## amorphous phase of InGaZnO<sub>4</sub> (3 K/ps quench), Ga atom (bonded to 5 O; to 6 O without the defect; 2.21 Å from the defect) at an O vacancy holding one H (charge +1; as H on metal; the missing O was bonded to 2 In, 1 Ga and 1 Zn; nearest metals In at 2.1 Å, Zn at 2.2 Å, Ga at 2.2 Å, In at 2.8 Å and Ga at 3.3 Å)
HSE06 on r²SCAN geometries results
remark: such values missed their lab check; a learned potential made the glass; includes a lasting rearrangement of the glass
⁷¹Ga QCC (C_Q): -14.1 MHz